Computed values

- Ag2ZrF6 [P-31m]: MS0 average volume per atom 16.0 Å3/atom
- Ti2PtRuSi2 [Pmn2_1, #31]: r2SCAN E$_{form}$ -0.97 eV per atom
- Zr$_3$NbN$_4$ [#25]: r2SCAN density ρ 7.515 g cm⁻³, mean nearest-neighbour distance 2.255 Å, unit-cell edge length a 3.130 Å, lattice parameter b 5.498 Å, length of lattice vector c 5.427 Å, mean Nb-site bond distance (CN = 6) 2.242 Å
- CaCo$_2$Ge$_2$ [#139]: PBEsol ρ$_{0λ}$ along c 13.21 10⁻¹⁶ Ω m²